Computed values

Q: What does HSE06 ΔSCF give for a Si atom (bonded to 3 O at 1.58 to 1.79 Å and 1 C at 1.94 Å; bonded to the added C; 2.5 Å into the amorphous SiO2 from the interface at the C face (000-1) of 4H-SiC) at interstitial C (charge +2; 1.0 Å into the amorphous SiO2 from the interface at the C face (000-1) of 4H-SiC) in a stack of SiO2 on the polar faces of 4H-SiC (model 3) (remark: atoms' shifts narrowly missed their lab check; one small model of the interface; atoms move off their sites; a lower structure may be missing; the frozen core made Si's shifts 12% too large in test molecules)?
A: The ΔBE (Si 2p, same atom, with defect minus without) is 2.20 eV.

Q: What does ωB97X-D3(BJ) give for the gas-phase reaction CH3CH2OH + Si(O)(OSiH3)3 → CH3CHOH + Si(OH)(OSiH3)3 (second reactant: a molecular model of a non-bridging oxygen, which is an Si-O radical; surface modeled: silica)?
A: The length of the new oxygen–hydrogen bond in the second reaction product is 0.96 angstrom, the Mayer bond order (MBO) of the newly formed O–H bond in the second product is 0.93 and the partial atomic charge (Hirshfeld) of the reaction-center O in product 2 is -0.31 e.

Task: estimate the r²SCAN result for an O atom (bonded to 4 Zn; 3.01 Å from the defect) at an O vacancy (charge 0; the missing O was bonded to 4 Zn; nearest metals Zn at 1.5 Å, Zn at 1.7 Å, Zn at 2.0 Å, Zn at 2.1 Å and Zn at 2.8 Å) in a-Ga-Zn-O (cation ratio Ga:Zn = 1:5) (remark: such values missed their lab check; a learned potential made the glass).
Answer: nuclear quadrupole coupling constant C_Q of ¹⁷O 2.29 MHz and asymmetry ηQ of the quadrupole coupling tensor 0.42

Q: What does r²SCAN+rVV10 give for the etch step (*O)3Si(CH3) + HCl(g) → (*O)3SiCl + CH4(g) (HCl replacing CH3) on α-cristobalite SiO2(101) surface with 4.9 single silanols/nm² (1.63 nm² cell)?
A: The energy of the highest occupied state of the initial slab, referenced to vacuum is -7.98 eV, the pre-reaction lowest unoccupied energy level of the slab with respect to vacuum is -1.35 eV and the change in the slab's outward dipole per simulation cell on going from the unreacted surface to the saddle point is -0.35 e Å.